DFT results

wurtzite AlN [P63mc], Hf on Al's site next to Sc on Al's site, charge +1 by r²SCAN (remark: such values missed their lab check, which had only other elements) => ΔE_B(Al 2p) w.r.t. perfect bulk (initial-state approx., 1 atom, 2.7 Å from defect center) 0.45 eV, ΔE_B(Al 2p) w.r.t. perfect bulk (initial-state approx., 1 atom, 2.8 Å from defect center) 0.45 eV, ΔE_B(Al 2p) w.r.t. perfect bulk (initial-state approx., 1 atom, 3.7 Å from defect center) 0.58 eV, ΔE_B(Al 2p) w.r.t. perfect bulk (initial-state approx., 1 atom, 4.1 Å from defect center) 0.24 eV, mean initial-state Al 2p binding energy shift of 2 atoms at 4.4 Å from the defect centre, relative to the pristine crystal 0.33 eV, ΔE_B(Al 2p) w.r.t. perfect bulk (initial-state approx., 1 atom, 6.1 Å from defect center) 0.55 eV